Calculated properties

compound & case & functional & remark & activation energy of diffusion for the defect in the +2 charge state, 100–400 °C [eV] & log10 of the diffusion pre-exponential factor D0 in cm²/s, charge state +2, 100 to 400 °C \\
\hline
O-site vacancy in a low-density amorphous InGaZnO4 model (5.24 g/cm³) & model 3 (168 atoms/cell) & DD-PBE0 + transition-state theory with r²SCAN prefactors & a learned potential made the glass; not checked against measurements; corrected for the glass's own relaxation & 1.87 & 0.9 \\